First-principles data

CuInO(AsO₄) (space group Pnnm) by r²SCAN+rVV10 → density ρ 4.97 g/cm³, energy relative to the most stable decomposition products 94 meV atom⁻¹, cohesive energy per atom 4.37 eV atom⁻¹
hafnium tantalum oxide HfTa₂O₇ (space group P2₁2₁2₁) by r²SCAN+rVV10 → density ρ 10.82 g/cm³, energy relative to the most stable decomposition products 7 meV atom⁻¹, cohesive energy per atom 7.68 eV atom⁻¹
cobalt manganese chromium telluride CoMnCr₂Te₆ (space group P3̄1m) by r2SCAN → density ρ 6.46 g/cm³, energy relative to the most stable decomposition products 50 meV atom⁻¹, cohesive energy per atom 3.21 eV atom⁻¹, DOS at the Fermi level 0.26 per eV per atom
zinc molybdenum oxide ZnMoO₄ (space group I4̄), no spin by r2SCAN → density ρ 2.56 g/cm³, cohesive energy per atom 5.02 eV atom⁻¹; vs experiment: ZnMoO4 (P-1): density 4.34 g/cm³
TiGeNbTe₄ (space group P1) by r²SCAN+rVV10 → density ρ 6.51 g/cm³, energy relative to the most stable decomposition products 40 meV atom⁻¹, cohesive energy per atom 4.27 eV atom⁻¹
gallium phosphide Ga₃P₄ (space group Pmn2₁) by r²SCAN+rVV10 → density ρ 4.01 g/cm³, energy relative to the most stable decomposition products 48 meV atom⁻¹, cohesive energy per atom 3.72 eV atom⁻¹, DOS at the Fermi level 0.03 per eV per atom
bismuth beryllium nickel oxide BiBeNiO₄ (space group Pnma) by r²SCAN+U → density ρ 6.81 g/cm³
Ca3CSe (space group P63mc) by r2SCAN → density ρ 2.50 g/cm³, energy relative to the most stable decomposition products 56 meV atom⁻¹, cohesive energy per atom 4.25 eV atom⁻¹, DOS at the Fermi level 0.48 per eV per atom
SrC2 (space group C2/m) by PBEsol → density ρ 3.72 g/cm³, energy relative to the most stable decomposition products 130 meV atom⁻¹; vs experiment: SrC2 (tetragonal, I4/mmm): density 3.2 g/cm³
zirconium niobium tungsten nitride ZrNbWN₅ (space group C2/m) by r2SCAN → density ρ 6.78 g/cm³, cohesive energy per atom 6.49 eV atom⁻¹
Sr₂Fe₂AsO₃ (space group P4/nmm) by r2SCAN → density ρ 5.49 g/cm³, cohesive energy per atom 5.01 eV atom⁻¹
yttrium nickel tin selenide Y₂NiSnSe₆ (space group Pmc2₁) by r²SCAN+rVV10 → density ρ 5.39 g/cm³, energy relative to the most stable decomposition products 123 meV atom⁻¹, cohesive energy per atom 4.51 eV atom⁻¹
As₂Se₃ (space group C2/m) by r²SCAN+D4 → density ρ 5.27 g/cm³, energy relative to the most stable decomposition products 19 meV atom⁻¹; vs experiment: As2Se3 (amorphous): density 4.61 g/cm³ (298 K)
cesium nickel iron oxide Cs₂NiFeO₄ (space group P1̄) by r²SCAN+U → density ρ 5.08 g/cm³, energy relative to the most stable decomposition products 38 meV atom⁻¹
iridium molybdenum oxide IrMoO₅ (space group P2₁/c) by r²SCAN+rVV10 → density ρ 7.72 g/cm³, energy relative to the most stable decomposition products 40 meV atom⁻¹, cohesive energy per atom 5.56 eV atom⁻¹, DOS at the Fermi level 0.27 per eV per atom
platinum phosphide Pt₃P₄ (space group P1̄) by r²SCAN+rVV10 → density ρ 10.70 g/cm³, energy relative to the most stable decomposition products 69 meV atom⁻¹, cohesive energy per atom 5.29 eV atom⁻¹, DOS at the Fermi level 0.17 per eV per atom